First-principles data

interstitial Ga near the interface of a-SiO2 on a-InGaZnO4 (interface model 2), 2.3 Å into the amorphous SiO2 from interface 2, bonded to 5 O at charge +3, bonded to 1 O at charge +1 by r2SCAN (remark: one site in one model; one charge is only metastable; not converged with the cell's size; an unsure charge correction; its depth differs with its charge; the same calculation in HSE06 missed its lab check) -> (+3/+2) charge transition level above the VBM of amorphous InGaZnO4 3.02 eV, (+3/+1) charge transition level above the VBM of amorphous InGaZnO4 2.02 eV
interstitial oxygen near the interface between amorphous HfO2 and the underlying amorphous InGaZnO4, 1.6 Å into the amorphous InGaZnO4 from interface 1, bonded to 1 In + 1 O + 1 Zn at charge 0, bonded to 1 Hf + 1 In + 1 Zn at charge -2 by TASK (remark: one site in one model; a metastable level in HSE06; the glass itself may hold the carrier; includes a wider rearrangement of the stack; not converged with the cell's size; the same calculation in HSE06 missed its lab check) -> (-1/-2) charge transition level above the VBM of amorphous InGaZnO4 0.79 eV
nitrogen substituting for oxygen near the interface of amorphous Al2O3 on amorphous InGaZnO4, 6.5 Å into the amorphous InGaZnO4 from interface 1 by r2SCAN (remark: one site in one model; a metastable level in HSE06; the glass itself may hold the carrier; includes a wider rearrangement of the stack; an unsure charge correction; its depth differs with its charge; the same calculation in HSE06 missed its lab check) -> (+7/+6) charge transition level above the VBM of amorphous InGaZnO4 1.28 eV